Calculated properties

Q: What does r2SCAN+D4 give for HfIN (P2_1/m) (orbitals: Hf I N)?
A: The share of N p at the bottom of a free layer's empty states is 5 %.